We ran r2SCAN on AcPd2Ga3 (space group P6/mmm) and found that its computed band gap is 0.00 eV.
When Sr2Mg2CuP3 (space group P6_3/mmc) is calculated with HSE06, the computed band gap is 1.20 eV.
When CaLu2Cu3Si3 (space group P-6m2) is calculated with r2SCAN, the computed band gap is 0.00 eV.
When PbAsO3Cl (space group R-3) is calculated with HSE06+D3, the computed band gap is 4.32 eV.
We ran r2SCAN on LiAuSb (space group F-43m) and found that its computed band gap is 0.00 eV.
When MgAl6SiC4O4 (space group P3m1) is calculated with an optimally tuned hybrid, the computed band gap is 3.35 eV.
We ran HSE06 on La2C2Te (space group P2_1/c) and found that its computed band gap is 0.00 eV.
When CrWO6 (space group P2_1) is calculated with HSE06, the computed band gap is 3.01 eV.